DFT results

Calculations on a (101) slab of marcasite-type As2Ru in Pnnm, #58 with r²SCAN yield a γ_surf of 1.39 J m⁻².

With r²SCAN+rVV10, we obtain for ordered Cs0.25K0.75MgF3 in Cmcm, #63 an E_f of -3.59 eV per atom.

Calculations on the (112) surface of Y2ThSiON4 in I4/mcm with r²SCAN yield a γ_surf of 1.68 J m⁻².

With r²SCAN, we obtain for a (001) slab of GaSe2Sn3Te2Zr4 in P-42m, #111 (slab: large) a ΔE_F* (r2SCAN) of -0.84 eV.

With r²SCAN, we obtain for AlBiNaRu3Ti3 in I-4m2, #119 a bulk modulus K of 82 GPa.

With r²SCAN, we obtain for LaNiGa in P4/nmm a magnetic moment of 0.00 μB per atom.

Calculations on As3PdSbTe8Zr8 in R-3m, #166 with r²SCAN yield a calculated band-gap energy of 0.00 eV.

With the study of a magnetic slab (r²SCAN), we obtain for LiMn2Si2Te6 in P-31c, #163 a surface enhancement of the magnetic moment of the most magnetic element of -0.08 Bohr magnetons.

Calculations on CrMn4O8 in C2/m, #12 with r²SCAN+U yield a magnetic moment of 0.00 μB per atom.

With HSE06, we obtain for Ni9O10Zn in P-1, #2 a calculated band-gap energy of 4.13 eV.

Calculations on Na2Ho3Ir4Sn4Si6 in P4/mbm with PBEsol yield a crystallographic density Dx of 8.72 g/cc and a DOS at the Fermi level of 0.46 per eV per atom.

With r²SCAN, we obtain for Ta2S in P4/nmm a crystallographic density Dx of 12.54 g/cc, a cohesive energy per atom of 6.96 eV per atom and a DOS at the Fermi level of 0.645 per eV per atom.

With r²SCAN, we obtain for Re3B4 in P63/mmc an E_f of -0.34 eV per atom.

With r²SCAN+rVV10, we obtain for F4KTl3 in P4/nmm, #129 a bulk modulus K of 25 GPa.

Calculations on a (100) slab of CaInN2Ni6 in Fm-3m, #225 (NSP calculation) with r²SCAN yield a γ_surf of 1.07 J m⁻².

Calculations on MoO6PSi in P21/c, #14 with r²SCAN+U+rVV10 yield a volume of 11.9 Å3/atom.

With r²SCAN, we obtain for AgBaDySe3 in Cmcm, #63 a volume of 27.1 Å3/atom.

With HSE06, we obtain for RuC in F-43m an E_f of 0.37 eV per atom.

With r²SCAN, we obtain for As2O6Sr3 in R-3m, #166 a crystallographic density Dx of 4.84 g/cc, an E_compound − E_competing phases of 0 meV/atom and a cohesive energy per atom of 5.00 eV per atom.

Calculations on As3GeNaSi2 in C2/m, #12 with r²SCAN+rVV10 yield a surface energy weighted by Wulff facet area fractions of 0.37 J m⁻², a relative area of the most exposed facet family in the Wulff construction of 31 %, a flatness of the equilibrium crystal habit of 1.19, a Wulff shape elongation of 2.82, an equilibrium crystal shape (ECS) sphericity Ψ of 0.78 and a formation energy of a 5 nm nanoparticle of -0.139 eV per atom.

With r²SCAN+rVV10, we obtain for Pt2Ga3 in P-3m1 a bulk modulus K of 159 GPa.

With r²SCAN0, we obtain for Al7F24Pt in P-1, #2 a crystallographic density Dx of 4.05 g/cc and an E_compound − E_competing phases of 29 meV/atom.

Calculations on Ba5Cr2O7 in Immm with r²SCAN yield a crystallographic density Dx of 5.99 g/cc, an E_compound − E_competing phases of 5 meV/atom and a cohesive energy per atom of 5.23 eV per atom.

Calculations on Cu18Ga8GdIn9O36 in P3m1, #156 with r²SCAN yield a shear modulus G of 45 GPa and a Young's modulus E of 123 GPa.

Calculations on O7P2V in P21/c, #14 with r²SCAN+U yield a crystallographic density Dx of 2.55 g/cc and an E_compound − E_competing phases of 8 meV/atom.

Calculations on Ag2CoGeO4 in Pc, #7 with r²SCAN+U yield a first-stage gravimetric O2 release capacity of 2.6 %.

Calculations on ordered CaGa1.75Al0.25O4 in Pm, #6 with r²SCAN yield a calculated band-gap energy of 4.23 eV.

Calculations on KHg2GaS4 in I222 with r²SCAN+rVV10 yield an E_f of -0.72 eV per atom.

With r²SCAN, we obtain for BeRh2S4 in Fd-3m, #227 a bulk modulus K of 118 GPa.

With r²SCAN, we obtain for Ga2GeNi3Si3 in Pmmn, #59 a bulk modulus K of 149 GPa.

Calculations on ordered Mg0.2Cd0.8Se in I-4, #82 with HSEsol yield a calculated band-gap energy of 1.83 eV.

With r²SCAN+rVV10, we obtain for AgCl4Nd in P-1, #2 a crystallographic density Dx of 4.27 g/cc and an E_compound − E_competing phases of 57 meV/atom.